DFT results

TASK on r2SCAN+rVV10 geometries gives a shorted thin-film capacitor of wurtzite-structured Al₀.₆₇Sc₀.₃₃N(0001) with Ir-terminated IrAl(001) as top and bottom electrodes (8-cation-layer monodomain film, minority cations ordered in zigzag chains, sharp interfaces, CsCl-structure IrAl electrodes strained to the film lattice) (remark: the same calculation in r2SCAN+rVV10 missed its lab check; the electrode is strained by up to 5.7%; includes any change in the interface's bonding) a change in the electron barrier on polarization switching (pointing away from the electrode minus toward it) of 0.51 eV. RPBE on r2SCAN+rVV10 geometries predicts that a shorted capacitor of polar (Pca21) Hf0.5Zr0.5O2 (001) between Ti-ended TiB2(0001) electrodes (8 cation planes thick, ordered alloy, AlB2-type TiB2 strained to fit the film, abrupt single-domain model, polarization counted from cubic fluorite) (remark: the same calculation in r2SCAN+rVV10 missed its lab check; a band edge is near the Fermi level in r2SCAN+rVV10, so carriers may spill into the film; includes any change in the interface's bonding) has a change in the electron barrier on polarization switching (pointing away from the electrode minus toward it) of 0.54 eV. r2SCAN+rVV10 gives an MFM capacitor at V = 0 (film: Pca21 HfO₂ (001), both electrodes: VN (111) with N termination) (8 cation monolayers, rocksalt VN epitaxially strained to the ferroelectric, atomically sharp interfaces, monodomain, P referenced to the Fm-3m fluorite phase) (remark: this method missed its lab check; an electrode reconstructed; includes any change in the interface's bonding) a change in the electron barrier on polarization switching (pointing away from the electrode minus toward it) of -1.57 eV, a change in the electron barrier on polarization switching (pointing away from the electrode minus toward it, scaled to a thick film) of -1.13 eV and an effective screening length of -0.091 Å. PBEsol on r2SCAN+rVV10 geometries predicts that a shorted capacitor of tetragonal (P4mm) PbTiO3 (001) between Pt(001) electrodes (25 cation planes thick, ending in PbO, fcc Pt strained to fit the film, abrupt single-domain model) (remark: the same calculation in r2SCAN+rVV10 missed its lab check; includes any change in the interface's bonding) has a change in the electron barrier on polarization switching (pointing away from the electrode minus toward it) of 0.31 eV. spin-polarized r2SCAN+rVV10 on geometries relaxed without spin predicts that a shorted thin-film capacitor of wurtzite-structured Al₀.₇₅Sc₀.₂₅N(0001) with Ta-terminated TaC(111) as top and bottom electrodes (tFE = 8 cation layers, ordered alloy (minority-cation zigzag chains), B1-TaC strained to match the FE, single domain, abrupt electrode/FE interfaces) (remark: the same calculation in r2SCAN+rVV10 missed its lab check; includes any change in the interface's bonding) has a change in the electron barrier on polarization switching (pointing away from the electrode minus toward it) of 0.91 eV. PBEsol on r2SCAN+rVV10 geometries predicts that a shorted capacitor of tetragonal (P4mm) PbZr0.5Ti0.5O3 (001) between MoO2-ended SrMoO3(001) electrodes (17 cation planes thick, ending in PbO, ordered alloy, cubic perovskite SrMoO3 strained to fit the film, abrupt single-domain model) (remark: the same calculation in r2SCAN+rVV10 missed its lab check; sensitive to spin; carriers spilled into the film in r2SCAN+rVV10, so barriers and fields reflect a pinned band edge, not the interface; includes any change in the interface's bonding) has a change in the electron barrier on polarization switching (pointing away from the electrode minus toward it) of 1.03 eV. RPBE on r2SCAN+rVV10 geometries predicts that the Mo/o-Hf₀.₅Zr₀.₅O₂/Mo stack in short circuit ((001)-oriented Pca2_1 film, (110)-oriented metal) (8 cation planes thick, ordered alloy, bcc Mo strained to fit the film, abrupt single-domain model, polarization counted from cubic fluorite, with 1 O removed for each outermost cation at its top interface, at the bottom electrode) (remark: the same calculation in r2SCAN+rVV10 missed its lab check; includes any change in the interface's bonding) has a change in the electron barrier on polarization switching (pointing away from the electrode minus toward it) of -0.10 eV. TASK on r2SCAN+rVV10 geometries gives (0001)-oriented wurtzite Al₀.₆₇Sc₀.₃₃N between shorted (110)-oriented tungsten electrodes (6-cation-layer monodomain film, minority cations ordered in zigzag chains, sharp interfaces, bcc W electrodes strained to the film lattice) (remark: the same calculation in r2SCAN+rVV10 missed its lab check; the film is so thin that its interfaces distort its middle; includes any change in the interface's bonding) a change in the electron barrier on polarization switching (pointing away from the electrode minus toward it) of -0.66 eV.